gaseous AsMe2(NEt2) (name: (diethylamino)dimethylarsine) was studied in ωB97M-V//ωB97X-D3(BJ), where its N 2p share of the orbital emptied by vertical ionization equals 68 %, its C 2p share of the orbital emptied by vertical ionization equals 15 %, its H 1s share of the orbital emptied by vertical ionization equals 9 % and its root-mean-square radius of the orbital emptied by vertical ionization equals 1.7 Å.